Calculated properties

HSE06 hybrid DFT run on 2H-aluminum nitride, scandium substituting for aluminum adjacent to beryllium substituting for aluminum (Sc_Al–Be_Al), charge 0, spin 1/2, about C1 symmetry, nucleus: Al with 4 N at 1.86 to 1.89 Å, 1.89 Å from the atom with the most spin (remark: the isotropic part lacks core polarization) finished: isotropic ²⁷Al HFCC = -26.8 MHz, b(²⁷Al) = (A∥ − A_iso)/2 = 1.03 MHz
HSE06 hybrid DFT run on alpha-alumina (No. 167), aluminum vacancy adjacent to hafnium substituting for aluminum (V_Al–Hf_Al), charge -3, spin 1/2, about C1 symmetry, nucleus: Al with 6 O at 1.85 to 2.01 Å, 3.62 Å from the atom with the most spin (remark: the isotropic part lacks core polarization) finished: isotropic ²⁷Al HFCC = 30.3 MHz, b(²⁷Al) = (A∥ − A_iso)/2 = 1.51 MHz